According to DD-r2SCAN, Cu(i) in monoclinic HfO2 (net spin 0 μB at charge +3 and 1 μB at charge +2) (remark: the host also self-traps holes; such barriers missed their lab check, and real ones can be far lower) has a classical capture barrier from the configuration-coordinate curves (hole capture at charge +2) of 0.01 eV and a Marcus capture barrier (hole capture at charge +2) of 0.01 eV.